- wurtzite aluminium nitride, Y–O complex (Y$_\text{Al}$–O$_\text{N}$), charge 0, spin 1/2, about C1 symmetry, nucleus: N with 4 Al at 1.86 to 1.91 Å, 1.91 Å from the atom with the most spin: r2SCAN on HSE06 geometries (remark: this charge is never the stable one) quadrupole coupling eQVzz/h of ¹⁴N -0.24 MHz, net spin on the atom (in its Voronoi cell) 0.077 electrons
- c-boron nitride, Mg–C complex (Mg$_\text{B}$–C$_\text{N}$), charge -1, spin 1/2, about C3v symmetry, nucleus: N with 4 B at 1.55 to 1.58 Å, 2.6 Å from the atom with the most spin, mean of 6 alike: r2SCAN on HSE06 geometries (remark: the sign means little, as η is near 1) quadrupole coupling eQVzz/h of ¹⁴N 0.19 MHz